Calculated properties

Rb2GeOSeS (C2/m) by r²SCAN + spin-orbit coupling => spin splitting ΔE_VB 0.00 meV, valence-band linear Rashba/Dresselhaus spin-splitting coefficient 0.00 eV Å, magnitude of the conduction-band spin splitting 0.00 meV, linear spin-splitting coefficient of the conduction band 0.00 eV Å
Sr2K2TeO6 (C2/m) by r²SCAN + spin-orbit coupling => spin splitting ΔE_VB 0.00 meV, valence-band linear Rashba/Dresselhaus spin-splitting coefficient 0.00 eV Å, magnitude of the conduction-band spin splitting 0.00 meV, linear spin-splitting coefficient of the conduction band 0.00 eV Å
NH4CaBr3 (Pnma) by r²SCAN + spin-orbit coupling => spin splitting ΔE_VB 0.00 meV, valence-band linear Rashba/Dresselhaus spin-splitting coefficient 0.00 eV Å, magnitude of the conduction-band spin splitting 0.00 meV, linear spin-splitting coefficient of the conduction band 0.00 eV Å
LiPoO2Br (P21/m) by r²SCAN + spin-orbit coupling => spin splitting ΔE_VB 0.00 meV, valence-band linear Rashba/Dresselhaus spin-splitting coefficient 0.00 eV Å, magnitude of the conduction-band spin splitting 0.00 meV, linear spin-splitting coefficient of the conduction band 0.00 eV Å
PdCs3F5 (P4/mbm) by r²SCAN + spin-orbit coupling => spin splitting ΔE_VB 0.00 meV, valence-band linear Rashba/Dresselhaus spin-splitting coefficient 0.00 eV Å, magnitude of the conduction-band spin splitting 0.00 meV, linear spin-splitting coefficient of the conduction band 0.00 eV Å
RhSiTe (P2_1/c) by r²SCAN + spin-orbit coupling => spin splitting ΔE_VB 0.00 meV, valence-band linear Rashba/Dresselhaus spin-splitting coefficient 0.00 eV Å, magnitude of the conduction-band spin splitting 0.00 meV, linear spin-splitting coefficient of the conduction band 0.00 eV Å
Ag3SbSe4 (Pmn2_1) by r²SCAN + spin-orbit coupling => spin splitting ΔE_VB 8 meV, valence-band linear Rashba/Dresselhaus spin-splitting coefficient 0.12 eV Å, magnitude of the conduction-band spin splitting 0.00 meV, linear spin-splitting coefficient of the conduction band 0.07 eV Å
C17H17NO (P2_1) by r²SCAN + spin-orbit coupling => spin splitting ΔE_VB 0.00 meV, magnitude of the conduction-band spin splitting 0.00 meV
AgLaSrTeSe2 (Cmcm) by r²SCAN + spin-orbit coupling => spin splitting ΔE_VB 0.00 meV, valence-band linear Rashba/Dresselhaus spin-splitting coefficient 0.00 eV Å, magnitude of the conduction-band spin splitting 0.00 meV, linear spin-splitting coefficient of the conduction band 0.00 eV Å
AgIn(SeO3)2 (Pnma) by r²SCAN + spin-orbit coupling => spin splitting ΔE_VB 0.00 meV, valence-band linear Rashba/Dresselhaus spin-splitting coefficient 0.00 eV Å, magnitude of the conduction-band spin splitting 0.00 meV, linear spin-splitting coefficient of the conduction band 0.00 eV Å
BaPoO3 (P2_1/m) by r²SCAN + spin-orbit coupling => spin splitting ΔE_VB 0.00 meV, valence-band linear Rashba/Dresselhaus spin-splitting coefficient 0.00 eV Å, magnitude of the conduction-band spin splitting 0.00 meV, linear spin-splitting coefficient of the conduction band 0.00 eV Å
NaLaTiO4 (P4/nmm) by r²SCAN + spin-orbit coupling => spin splitting ΔE_VB 0.00 meV, valence-band linear Rashba/Dresselhaus spin-splitting coefficient 0.00 eV Å, magnitude of the conduction-band spin splitting 0.00 meV, linear spin-splitting coefficient of the conduction band 0.00 eV Å